V_O with 2 added H near the a-Al2O3/a-In3GaZn2O8 interface (distance from interface 1 into the amorphous In3GaZn2O8: 0.4 Å) was studied in HSE06 (remark: one site in one model; shallow levels aren't counted; the passivant doesn't stay bonded at the defect), where its stable charge q between the valence and conduction band edges of a-In3GaZn2O8 equals 4 e. V_O with 2 added H near the a-HfO2/a-In3GaZn2O8 interface (distance from interface 1 into the amorphous HfO2: 0.1 Å) was studied in HSE06 (remark: one site in one model; shallow levels aren't counted; the passivant doesn't stay bonded at the defect; a nearby site is lower; a lower state of another sort isn't counted), where its stable charge q between the valence and conduction band edges of a-In3GaZn2O8 equals 4 e.